decomposition of adsorbed CH3OH to adsorbed CH3 and adsorbed OH on the Ru(10-11) surface; harmonic transition-state theory on rev-vdW-DF2 (remark: this method missed its lab check on barriers); log10 k_fwd (s⁻¹) at 200 °C: -0.7; log10 k_fwd (s⁻¹) at 300 °C: 1.7; log10 k_fwd (s⁻¹) at 400 °C: 3.3; log10 of the reverse rate constant in s⁻¹ at 300 °C, per site at unit coverages: -10.5; reactive sticking coefficient at 300 °C (log10): -7.6